First-principles data

* TePCl (No. 156): PBEsol+D3 electron effective mass 0.18 electron masses
* TlLi2BiCl6 (No. 148), at 0.5 GPa: HSE06 electron effective mass 0.76 electron masses
* CoSb2-type iridium pernitride, ε_biax = -2.25% in the (100) plane: HSE06 electron effective mass 1.72 electron masses
* AuAlS2 (No. 84): r²SCAN+D3(BJ) (remark: doubtful: it relaxed to a cell whose proportions differ from the given one's by over 8%) electron effective mass 0.51 electron masses
* In5AlP6 (No. 6): BEEF-vdW electron effective mass 0.07 electron masses
* Au2CdGeS4 (Pmn21): PBEsol electron effective mass 0.43 electron masses
* AgAlGeS4 (No. 82), uniaxial strain ∥ [001]: +2%: vdW-DF-C09 electron effective mass 0.83 electron masses
* CsRb3Cd4O2Te4 (No. 1): r²SCAN electron effective mass 0.21 electron masses
* PbTiP2O8 (No. 12): r²SCAN+rVV10 (remark: doubtful) electron effective mass 2.14 electron masses
* C6H18N8O6S2 (No. 2): rVV10 (remark: doubtful: the cell isn't fully relaxed) electron effective mass 2.24 electron masses
* ordered Sr0.8Ba0.2S (No. 139): r²SCAN electron effective mass 0.45 electron masses
* Ga3Al4BN8 (No. 156): rMS-RPBEl electron effective mass 0.32 electron masses
* ordered Mg0.5Zn0.5O (No. 8), ε_biax = +0.8% in the (001) plane: PBEsol+D3 electron effective mass 0.26 electron masses
* magnesium acetylide (MgC2) (No. 136), ε_biax = +1.5% in the (100) plane: PBEsol electron effective mass 0.43 electron masses
* BeTe (F-43m), +2.4% uniaxial strain along [110]: GLLB-SC electron effective mass 0.37 electron masses
* Sc3Ga2Al2N7 (R3m), +1.2% uniaxial strain along [11-20]: HSE06 (remark: doubtful) electron effective mass 0.44 electron masses